Calculated properties

ZrTiGe (I4/mmm), W substituting for Ti, 1 in 10; HSE06; density of states within about 0.4 eV of the Fermi level 0.635 states/eV per atom
NbVNi$_{6}$ (Pmm2, orthorhombic); r2SCAN; density of states within about 0.4 eV of the Fermi level 0.740 states/eV per atom
CaPt$_{2}$AuO$_{6}$ (C2/m, monoclinic); r2SCAN; density of states within about 0.4 eV of the Fermi level 0.259 states/eV per atom
L12 PtCu$_{3}$, Pt-site Fe, 25% Fe-doped; r2SCAN; density of states within about 0.4 eV of the Fermi level 0.473 states/eV per atom; spin polarisation near the Fermi level -41.63 %; net spin moment of the cell 3.31 μB; largest spin moment on one atom 3.163 μB
HfRh3Ge2 (P63/mmc); r2SCAN; density of states within about 0.4 eV of the Fermi level 0.301 states/eV per atom
TaNb$_{2}$WS$_{8}$ (Imm2, orthorhombic); optB88-vdW; density of states within about 0.4 eV of the Fermi level 0.565 states/eV per atom
MgZr$_{6}$Sn (P$\bar{6}$m2, hexagonal), neutral Sn interstitial, 24-atom simulation cell; LDA; density of states within about 0.4 eV of the Fermi level 1.044 states/eV per atom
rock-salt NbC (Fm-3m), Rh substituting for Nb, 1 in 27; r2SCAN+D3(BJ)+SOC; density of states within about 0.4 eV of the Fermi level 0.393 states/eV per atom
Cu$_{2}$ZnO$_{4}$ (R3m, rhombohedral), neutral O monovacancy (site 1 of 4), 28-atom simulation cell; PBEsol; density of states within about 0.4 eV of the Fermi level 0.654 states/eV per atom
antiperovskite Ni$_{3}$ZnC, Zn-site Cu, substituted fraction x = 1/8; r2SCAN; density of states within about 0.4 eV of the Fermi level 0.643 states/eV per atom
hafnium triselenide (P2$_{1}$/m, monoclinic), Hf-site Nb, substituted fraction x = 1/8; r2SCAN+D3(BJ); density of states within about 0.4 eV of the Fermi level 0.149 states/eV per atom
Rh$_{2}$PdSb (I4/mmm, tetragonal), neutral Pd monovacancy, 32-atom simulation cell; HSE06; density of states within about 0.4 eV of the Fermi level 0.601 states/eV per atom